Simulation summary

formula & space group & case & method & remark & result \\
\hline
alpha-quartz germanium oxide & - & Y atom occupying a Ge lattice site next to a H interstitial, charge +1, spin 1/2, about C1 symmetry, nucleus: Y with 7 O at 2.01 to 3.03 Å, part of the defect, 3.03 Å from the atom with the most spin & PBEsol on HSE06 geometries & a lower, rearranged state exists & net spin on the atom (in its Voronoi cell) -0.003 electrons \\
HfZrO4 & Pc & W on Hf's site next to interstitial O, polar orthorhombic phase, Hf and Zr in alternate (001) planes, charge -2, spin 1, about C1 symmetry, nucleus: Hf with 8 O at 2.07 to 2.35 Å, 3.5 Å from the atom with the most spin & r2SCAN on HSE06 geometries & - & net spin on the atom (in its Voronoi cell) 0.010 electrons \\
monoclinic hafnium dioxide & P21/c, no. 14 & C atom occupying an O lattice site next to a Zr atom occupying a Hf lattice site, charge -1, spin 1/2, on the O site with 4 Hf at a mean 2.20 Å, about C1 symmetry, nucleus: Hf with 6 O at 2.08 to 2.24 Å and 1 C at 2.21 Å, 2.21 Å from the atom with the most spin & HSE06 & this charge is never the stable one & net spin on the atom (in its Voronoi cell) -0.002 electrons; net s spin on the atom (in its PAW sphere) -0.001 electrons; net p spin on the atom (in its PAW sphere) -0.001 electrons; net d spin on the atom (in its PAW sphere) -0.004 electrons \\
4H-carborundum & P63mc, no. 186 & Pd atom occupying a Si lattice site, 4H polytype, charge 0, spin 1, on the hexagonal site of Si, about Cs symmetry, nucleus: Si with 4 C at 1.85 to 1.90 Å, 3.11 Å from the atom with the most spin, mean of 2 alike & PBEsol on HSE06 geometries & the ground state is unsure & net spin on the atom (in its Voronoi cell) 0.019 electrons \\
diamond cubic Si & Fd-3m & Te on Si's site next to Zn on Si's site, charge +1, spin 1/2, about Cs symmetry, nucleus: Si with 4 Si at 2.35 to 2.36 Å, 3.78 Å from the atom with the most spin, mean of 2 alike & HSE06 & probably depends on the cell's size & net spin on the atom (in its Voronoi cell) 0.015 electrons; net p spin on the atom (in its PAW sphere) 0.007 electrons \\
wurtzite AlN & P63mc & Y on Al's site next to interstitial N, charge +1, spin 1, about C1 symmetry, nucleus: Y with 6 N at 2.14 to 2.64 Å, part of the defect, 2.31 Å from the atom with the most spin & PBEsol on HSE06 geometries & - & net spin on the atom (in its Voronoi cell) 0.058 electrons \\
cubic magnesium monoxide & Fm-3m, no. 225 & Nb atom occupying a Mg lattice site, charge 0, spin 3/2, about Oh symmetry, nucleus: Nb with 6 O at 2.21 Å, part of the defect and with the most spin & r2SCAN on HSE06 geometries & - & net spin on the atom (in its Voronoi cell) 2.184 electrons \\
diamond-cubic germanium & - & Sb-vacancy complex, at the measured lattice, charge -1, spin 1, about C3v symmetry, nucleus: Ge with 4 Ge at 2.45 to 2.50 Å, 2.5 Å from the atom with the most spin, mean of 6 alike & DD-PBE0 on HSE06 geometries & the ground state is unsure; probably depends on the cell's size & net spin on the atom (in its Voronoi cell) 0.050 electrons \\
cassiterite (tin(IV) oxide) & - & Rh atom occupying a Sn lattice site, charge 0, spin 1/2, about D2h symmetry, nucleus: Sn with 6 O at 2.05 to 2.10 Å, 3.7 Å from the atom with the most spin, mean of 4 alike & PBEsol on HSE06 geometries & - & net spin on the atom (in its Voronoi cell) 0.000 electrons \\
β-Si3N4 & P63/m & P on Si's site next to Ti on Si's site, charge 0, spin 1/2, about C1 symmetry, nucleus: Si with 4 N at 1.67 to 1.74 Å, 2.98 Å from the atom with the most spin & HSE06 & - & net spin on the atom (in its Voronoi cell) 0.005 electrons; net s spin on the atom (in its PAW sphere) 0.002 electrons; net p spin on the atom (in its PAW sphere) 0.003 electrons \\
baddeleyite (zirconium oxide) & - & Os atom occupying a Zr lattice site, charge -1, spin 1/2, about C1 symmetry, nucleus: Zr with 7 O at 2.04 to 2.29 Å, 3.34 Å from the atom with the most spin & HSE06 & - & net spin on the atom (in its Voronoi cell) 0.001 electrons; net s spin on the atom (in its PAW sphere) 0.002 electrons; net d spin on the atom (in its PAW sphere) 0.001 electrons \\
alpha-gallium mononitride & - & Fe atom occupying a Ga lattice site next to a Ge atom occupying a Ga lattice site, charge 0, spin 2, about C1 symmetry, nucleus: Fe with 4 N at 2.02 to 2.10 Å, part of the defect and with the most spin & PBEsol on HSE06 geometries & - & net spin on the atom (in its Voronoi cell) 3.428 electrons \\
cubic Y2O3 & Ia-3 & Cu on Y's site, charge -1, spin 1/2, on the Y site with 6 O at a mean 2.28 Å, about C1 symmetry, nucleus: Y with 6 O at 2.24 to 2.32 Å, 3.29 Å from the atom with the most spin & HSE06 & - & net spin on the atom (in its Voronoi cell) -0.001 electrons; net d spin on the atom (in its PAW sphere) -0.002 electrons \\
zinc-blende GaP & F-43m & Cr on Ga's site, charge -2, spin 5/2, about Td symmetry, nucleus: P with 4 Ga at 2.35 to 2.37 Å, 5.97 Å from the atom with the most spin, mean of 12 alike & PBEsol on HSE06 geometries & - & net spin on the atom (in its Voronoi cell) 0.015 electrons \\
rutile titanium(IV) oxide & P42/mnm, no. 136 & vanadium atom occupying a Ti lattice site, charge 0, spin 1/2, about C2v symmetry, nucleus: O with 3 Ti at 1.93 to 2.00 Å, 5.45 Å from the atom with the most spin, mean of 4 alike & r2SCAN on HSE06 geometries & its structure isn't quite that of the measured centre & net spin on the atom (in its Voronoi cell) 0.000 electrons \\
hexagonal lanthanum(III) oxide & P-3m1, no. 164 & Cr atom occupying a La lattice site, charge -2, spin 5/2, about C1 symmetry, nucleus: La with 7 O at 2.35 to 2.95 Å, 3.37 Å from the atom with the most spin, mean of 2 alike & r2SCAN on HSE06 geometries & this charge is never the stable one; the ground state is unsure & net spin on the atom (in its Voronoi cell) 0.026 electrons \\